ZrWTe8 in P422, +1% biaxial strain in the (110) plane
functional: DFT (PBEsol)
lattice constant a: 6.496 Å
lattice constant c: 6.950 Å
density: 7.338 g/cm³
mean distance to the nearest neighbour: 2.844 Å
shortest distance from Zr to its first shell of neighbours: 2.951 Å
longest distance from Zr to its first shell of neighbours: 2.954 Å

Sc4AlN5 in #166
functional: SevenNet-l3i5+D3(BJ) (machine-learned potential)
elastic constant C44: 128.4 GPa
Poisson's ratio (Hill average): 0.250
longitudinal speed of sound in a polycrystal: 9.391 km/s
transverse speed of sound in a polycrystal: 5.422 km/s
elastic Debye temperature: 815.6 K

Cd5S3Se2 in #119
functional: PET-OMAD-S (machine-learned potential)
energy of formation: -0.60 eV/atom

InGaMgO4 in #160, under biaxial strain of -1.5% in the (0001) plane
functional: PET-OMat-S (machine-learned potential)
energy relative to the unstrained cell: 4.458 meV/atom
mean in-plane stress, positive in tension: -4.034 GPa

Hg2TeS in #115, lattice fixed to that of Cd2TeS
functional: DFT (PBEsol)
remark: without LO-TO splitting
top optical phonon: 225 cm-1

TiTaAl2 in #12
functional: r2SCAN+SOC
density of states within about 0.4 eV of the Fermi level: 0.571 states/eV per atom

Ga6PAs3Sb2 in P3m1
functional: DFT (PBE)
volume: 20.9 Å³/atom

Bi2GaInS6 in #187, uniaxial strain ∥ [0001]: -3%
functional: SevenNet-0 (machine-learned potential)
volume: 24.9 Å³/atom